Calculated properties

With r²SCAN-D4 on a saddle from the learned potential OrbMol-v2, we obtain for the ligand-exchange pathway from Ga(C2H5)(CH3)2 + Zn(C2H5)2 to Ga(C2H5)2(CH3) + Zn(C2H5)(CH3) in the gas phase (remark: not checked against measurements; DFT didn't confirm this saddle) a singlet transition-state energy without ZPE relative to the free reactants of -39.4 kJ mol⁻¹. With PBE0-D3(BJ) on a saddle from the learned potential OrbMol-v2, we obtain for the ligand-exchange pathway from Ti(CH3)3Cl + Al(CH3)3 to Ti(CH3)4 + Al(CH3)2Cl in the gas phase (remark: not checked against measurements; DFT didn't confirm this saddle) a singlet transition-state energy without ZPE relative to the free reactants of -43.7 kJ mol⁻¹. With r²SCAN-D4 on a saddle from the learned potential OrbMol-v2, we obtain for the gas-phase oxidative addition Ru(PhEt) + HF → RuH(PhEt)F (PhEt: ethylbenzene) (remark: not checked against measurements; DFT didn't confirm this saddle) a singlet transition-state energy without ZPE relative to the free reactants of 16.8 kJ mol⁻¹. With ωB97M-V on a saddle from the learned potential OrbMol-v2, we obtain for the gas-phase ligand exchange Ru(acac)2(CO)2 + AlH3 → RuH(acac)(CO)2 + AlH2(acac) (acac: acetylacetonate) (remark: not checked against measurements; DFT didn't confirm this saddle) a saddle-point electronic energy relative to the reactant asymptote on the singlet PES (step 2 of 2) of -177.2 kJ mol⁻¹.